Simulation summary

formula & symmetry & functional & remark & hole conductivity effective mass (directional harmonic mean) [m_0] \\
\hline
rhombohedral SrThF₆ & R-3, #148 & PBEsol & doubtful & 1.825 \\